First-principles data

monoclinic HfO$_2$ in P2$_1$/c, Al$_{Hf}$–Si$_{Hf}$ pair, charge 0, spin 1/2, about C1 symmetry, nucleus: Hf with 7 O at 2.03 to 2.32 Å, 2.14 Å from the atom with the most spin by HSE (remark: a lower, rearranged state exists; the isotropic part lacks core polarization) → smallest-magnitude principal value of the ¹⁷⁷Hf hyperfine tensor -13.2 MHz, intermediate-magnitude principal value of the ¹⁷⁷Hf hyperfine tensor -13.4 MHz, ¹⁷⁷Hf principal hyperfine coupling constant (largest in magnitude) -14.4 MHz